adsorbed CH3CH(CH3)NCCH3 on the Al/Cu-terminated (001) facet of the η2 phase of CuAl (lattice parameters a > c > b) by optB88-vdW//rev-vdW-DF2 (remark: the same calculation in rev-vdW-DF2 missed its lab check) => formation energy referenced to gas-phase CH4, NH3 and H2 2.88 eV
HCOO on Rh(211) in the presence of preadsorbed acac (1.7 ligands/nm²), 1.78 nm² cell, acac: acetylacetonate by optB88-vdW//rev-vdW-DF2 (remark: the same calculation in rev-vdW-DF2 missed its lab check on clean surfaces) => formation energy referenced to gas-phase H2O, CH4 and H2 0.54 eV
OH adsorbed on Ir(111) precovered with 1.9 (Cp) per nm², 1.61 nm² cell by rev-vdW-DF2 (remark: this method missed its lab check on clean surfaces; the layer has a lower arrangement that the search missed) => formation energy w.r.t. H2O(g) + H2(g) 0.11 eV
Mo3Si (Pm-3n), neutral molybdenum vacancy, chemical potentials bounded by the elemental phases or spontaneous vacancy formation, competing compounds not considered by RPBE on r2SCAN geometries (remark: not checked against measurements) => E_f (Mo-rich) 2.03 eV, E_f (Si-rich) 1.62 eV
V_In defect in the interface region of Al2O3 on In0.5Ga0.5As(110), 7.0 Å into the In0.5Ga0.5As from interface 2, the lower (110) face of In0.5Ga0.5As against Al2O3, at a site bonded to 4 As, Fermi level at the VBM of In0.5Ga0.5As, against tetragonal In by r2SCAN meta-GGA (remark: one site in one model; not checked against measurements) => ΔEf, charge state 0 3.63 eV, ΔEf, charge state -1 3.67 eV, ΔEf, charge state -2 3.79 eV, ΔEf, charge state -3 4.19 eV
V_N near the SiO2/Al0.25Ga0.75N interface on the polar faces of Al0.25Ga0.75N, 5.8 Å into the Al0.25Ga0.75N from interface 2, the N face, (000-1), of Al0.25Ga0.75N against SiO2, at a site bonded to 2 Al + 2 Ga, Fermi level at the VBM of Al0.25Ga0.75N, against N2 molecules by HISS (remark: one site in one model; includes a wider rearrangement of the stack; not checked against measurements) => ΔEf, charge state +2 0.43 eV, ΔEf, charge state +1 1.59 eV, ΔEf, charge state 0 5.43 eV, ΔEf, charge state -1 9.40 eV
CH2C(CH2)NH2* on Al-terminated NiAl(100) by optB88-vdW//rev-vdW-DF2 (remark: the same calculation in rev-vdW-DF2 missed its lab check) => formation energy referenced to gas-phase CH4, NH3 and H2 1.29 eV
V_W near the a-HfO2/1L-WSe2 interface, 3.2 Å into the monolayer WSe2 from interface 1, at a site bonded to 6 Se, Fermi level at the VBM of monolayer WSe2, against bcc W by HISS (remark: one site in one model; a hybrid's energy for a metal is a doubtful reference; not checked against measurements) => ΔEf, charge state -1 6.12 eV
C interstitial near the nitrided SiO2/4H-SiC interface on the polar (0001) and (000-1) faces, 5.6 Å into the amorphous SiO2 from interface 2, the C face, (000-1), of 4H-SiC against nitrided SiO2, bonded to 2 O + 1 Si at charge +2, bonded to 1 O + 2 Si at charge -2, Fermi level at the VBM of 4H-SiC, against graphite by r2SCAN meta-GGA (remark: one site in one model; not converged with the cell's size; not checked against measurements) => ΔEf, charge state +2 3.35 eV
Al at the Ga site near the interface of pseudomorphic Al0.25Ga0.75N on a GaN(0001) substrate, 1.0 Å into the GaN from interface 1, the Ga face, (0001), of GaN against Al0.25Ga0.75N, at a site bonded to 4 N, Fermi level at the VBM of GaN, against fcc Al and α-Ga by HSE06 hybrid DFT (remark: one site in one model; a hybrid's energy for a metal is a doubtful reference; not checked against measurements) => ΔEf, charge state 0 -1.86 eV
near-interfacial V_O in an amorphous Y2O3/SiO2 bilayer, both layers amorphous, depth 3.7 Å in a-Y2O3 from interface 1, site with 3 Y bonds, Fermi level at the a-Y2O3 valence-band maximum, referenced to O2 molecules by r2SCAN meta-GGA (remark: one site in one model; not checked against measurements) => ΔEf, charge state +1 3.04 eV, ΔEf, charge state 0 6.37 eV
CHCHCHCHC adsorbed on Al/Ru-terminated RuAl(110) by rev-vdW-DF2 (remark: this method missed its lab check) => formation energy w.r.t. CH4(g) + H2(g) 4.59 eV
SiH3 on Mo(110) in the presence of preadsorbed acac (1.7 ligands/nm²), 1.75 nm² cell, acac: acetylacetonate by optB88-vdW//rev-vdW-DF2 (remark: the same calculation in rev-vdW-DF2 missed its lab check on clean surfaces; an adsorbed state may be short-lived; the search may have missed a lower arrangement of the layer) => formation energy w.r.t. SiH4(g) + H2(g) -1.98 eV
TiCp2 adsorbed on Si-terminated C49-TiSi2(021) (axes a < c < b) by RPBE//rev-vdW-DF2 (remark: the same calculation in rev-vdW-DF2 missed its lab check; the surface itself rearranges) => energy of formation from Ti(s), CH4(g) and H2(g) 11.60 eV
SiH3SiH2SiH2_ad on the Si termination of tetragonal WSi2(112) already bearing Br adatoms at an areal density of 6.4 nm⁻², slab cell with a surface area of 1.24 nm² by rev-vdW-DF2 (remark: this method missed its lab check on clean surfaces; the surface itself rearranges; the layer rearranges into a lower form than its reference) => formation energy w.r.t. SiH4(g) + H2(g) 0.36 eV, change in adsorption energy relative to the clean surface (positive = weaker binding) 1.43 eV
Zr(C2H4)I3 on aluminum-terminated D0₂₃-structured ZrAl3(110) by r2SCAN+rVV10//rev-vdW-DF2 (remark: the same calculation in rev-vdW-DF2 missed its lab check) => reaction energy to form it from solid zirconium and gaseous CH4, HI and H2 -5.12 eV